DFT results

formula	symmetry	case	observed	theory	remark	result
YAgSe2	P212121	-	density 5.79 g/cm³ (orthorhombic, AgErSe2 type, X-ray density)	HSE06	-	lattice parameter along the a axis 4.251 Å; b-axis length 6.851 Å; unit cell dimension c 13.76 Å; density 5.879 g/cm^3; average distance from each atom to its closest neighbor 2.757 Å; minimum interatomic distance 2.718 Å
(11-20)-oriented HgGa4As4S surface	No. 160	6.0 Å thick layer	-	HSE06	-	surface energy σ 0.60 J/m²
LaPtAs (lanthanum platinum arsenide)	No. 194	-	-	r2SCAN	-	lattice parameter along the a axis 4.379 Å; unit cell dimension c 16.27 Å
Hg3ZnTe4	Amm2	neutral Hg interstitial, 32-atom cell	-	r2SCAN	-	maximum displacement of a host atom from its unrelaxed position 0.238 Å
intermetallic CoAl2	No. 123	neutral Co self-interstitial (Co_i), aluminum-rich, 24 atoms/cell	-	WC	doubtful: it includes the strain energy of another functional's geometry	E_f 0.56 eV
Nb2MoVS8 (niobium molybdenum vanadium sulfide)	No. 25	S-site As (As_S) (next to 1 Mo and 2 Nb), with 6.25% arsenic	-	HSE06+D3(BJ)	doubtful: the cells may be in different spin or electronic states, so their differences needn't come from the stated change	net spin magnetic moment per cell 5 μ_B
RuTlF6	R-3m	(11-20) surface, 7.7 Å film	-	r2SCAN	-	net magnetic moment μ 0.38 μB/atom
CaHgBr2	R-3m	-	-	HSE06	-	ΔEf -1.68 eV per atom
Tl5Te2Br	No. 140	neutral Tl-on-Te antisite (TlTe), 32-atom simulation cell, with respect to the elemental phases	-	LDA	doubtful: it includes the strain energy of another functional's geometry	E_f 2.05 eV
intermetallic Fe7Ni2	No. 164	-	-	r2SCAN	-	electronic density of states near the Fermi level (within about 0.4 eV) 0.718 states/eV per atom; near-EF spin polarization -62.82 %; maximum local spin moment 2.908 μ_B
Al2SeSTe	No. 9	-	-	PET-OMAD-S+D3(BJ) (machine-learned potential)	-	ΔEf -0.74 eV per atom
intermetallic Ru3Pt2Ni	No. 156	-	-	HISS	-	calculated VBM–CBM gap 0.00 eV
ScHCl	No. 166	neutral Cl self-interstitial (Cl_i), periodic cell with 24 atoms	-	r2SCAN+D3(BJ)	-	electronic density of states near the Fermi level (within about 0.4 eV) 0.319 states/eV per atom
(110)-oriented wurtzite-derived Mg2SbN3 surface	-	5.1 Å thick layer	-	HISS+SOC	-	valence band maximum below the vacuum level 6.23 eV
BSe	Fmm2	sheet, 2 layers	-	HSE06+D3	doubtful: the cell may not be fully relaxed	E_vac − E_CBM 2.73 eV
La3CBi	Pm-3m	-	-	HSE06	-	V/N 28.4 Å^3/atom